Relaxed structures from a DFT study of a free-standing (-111) film of 5 cation layers cut from monoclinic (P21/c) Hf0.5Zr0.5O2; Hf and Zr in alternate planes, with 4 HF taken up on each face per 44 Å² cell

They can include metastable forms, forms that only their symmetry keeps from distorting, and reference structures, such as a clean host or a free molecule. Many lattices were held, and may come from another functional. Learned potentials proposed many of the starting structures, and made any amorphous part.

A film (8 F, 8 H, 10 Hf, 40 O and 10 Zr atoms), relaxed in r2SCAN+rVV10:
76
Lattice="6.7262 0 0 3.2387 6.5365 0 0 0 31.7" pbc="T T F"
H 4.208 0.853 6.986
H 1.027 1.4 6.989
H 4.395 2.418 7.05
F 3.664 3.893 7.095
O 4.818 1.545 7.27
H 1.685 2.769 7.436
O 1.757 1.794 7.48
F 5.342 5.843 8.01
F 8.249 4.358 8.24
O 5.504 3.496 8.945
O 6.758 0.136 8.964
Zr 3.684 4.639 8.976
F 3.3 2.497 9.442
Hf 5.399 1.543 9.48
O 3.971 0.052 9.607
Zr 1.986 0.804 9.575
Hf 6.997 4.545 9.884
O 7.349 2.306 10.201
O 5.067 5.443 10.477
O 9.014 4.648 10.641
O 5.134 1.859 11.443
O 2.353 1.138 11.783
O 6.845 4.277 11.972
Zr 7.104 2.057 12.33
O 0.186 0.03 12.503
Hf 5.353 5.677 12.607
Zr 8.858 4.992 12.669
O 4.058 4.086 12.818
Hf 3.844 2.063 13.019
O 7.329 6.407 13.321
O 1.882 2.994 13.522
O 5.779 2.214 13.9
O 5.149 6.032 14.592
O 9.096 5.257 14.961
O 3.61 1.848 15.149
Zr 7.12 6.17 15.471
O 6.92 4.136 15.633
Hf 2.126 3.261 15.735
Zr 5.606 2.573 15.911
O 0.833 1.677 15.987
Hf 3.848 6.195 16.174
O 4.1 4 16.494
O 5.377 0.575 16.704
O 5.798 6.299 17.043
O 1.926 3.59 17.739
O 5.866 2.84 18.143
O 3.621 5.983 18.318
Zr 3.881 3.771 18.633
O 3.696 1.731 18.797
Zr 2.379 0.162 19.032
Hf 5.604 0.844 18.967
O 7.568 5.79 19.126
Hf 7.352 3.777 19.322
O 0.868 1.574 19.674
O 5.392 4.697 19.882
O 2.573 3.946 20.2
O 5.42 1.173 20.99
O 2.683 0.392 21.171
O 7.09 3.55 21.437
Zr 0.728 1.29 21.772
O 3.77 5.766 22.009
Hf 5.742 5.035 22.062
F 4.458 3.324 22.203
Zr 2.317 4.308 22.177
Hf 4.038 1.2 22.644
O 2.233 2.348 22.693
O 7.673 5.713 22.707
F 6.148 1.46 23.403
F 2.35 0.003 23.602
O 5.957 4.054 24.123
H 5.995 3.078 24.18
O 2.916 4.275 24.416
F 4.039 1.916 24.531
H 3.329 3.391 24.607
H 6.685 4.435 24.628
H 3.538 4.95 24.714
